Computed values

Crystal & Symmetry & System & Theory & Remark & Result \\
\hline
ordered Cd$_{0.5}$Zn$_{0.5}$Te & - & (110) film, thickness of about 9 Å, with substitution of the outermost Te by S & HSE06@PBE & - & valence band maximum below the vacuum level 5.97 eV \\
Sc$_{5}$Ta$_{5}$Ge$_{6}$ & Pm, monoclinic & V$_{Ta}^{0}$ (site 1 of 4), 32-atom simulation cell & r²SCAN+D3(BJ) & - & electronic density of states near the Fermi level (within about 0.4 eV) 0.565 states/eV per atom \\
WSeTe & - & V$_{Te}^{0}$ in a sheet, 36-atom simulation cell & GGA-PBE & doubtful & valence band maximum below the vacuum level 5.25 eV \\
Ge3N4 & I-43d & O substituting for N, 6.25% O & GGA-PBEsol & doubtful & theoretical largest energy gap near the Fermi level 1.348 eV \\
SiO$_{2}$ & P1, triclinic & Ag$_{Si}$ (site 4 of 4), on 1 of 8 sublattice sites & GGA-PBE & - & lattice parameter a 5.195 Å; lattice parameter b 7.002 Å; c lattice constant 7.002 Å; mean dopant-site bond length (CN = 4) 2.036 Å; volumetric strain based on volume per atom -2.271 % \\
MnFeTe$_{2}$ & P$\bar{4}$m2, tetragonal & sheet, 1 layer thick & rev-vdW-DF2 & - & total magnetic moment per atom 0.96 Bohr magnetons per atom \\
δ-NbH$_{2}$ & - & C$_{H}$, on 1 of 16 sublattice sites & r²SCAN & - & substitution energy 1.68 eV \\
Pb$_{2}$Sn$_{2}$Te$_{3}$Se & I4/mmm, tetragonal & - & GGA-PBEsol & - & V/N 31.2 Å^3/atom \\